Task: estimate the PET-MAD-S 1.6 (machine-learned potential) result for ordered Sn0.5Si0.5C2N4 (#215) (remark: doubtful: the cell and its end members may not have kept one structure).
Answer: mixing energy relative to SiC2N4 and SnC2N4 in the Pn-3m structure 1.134 meV atom⁻¹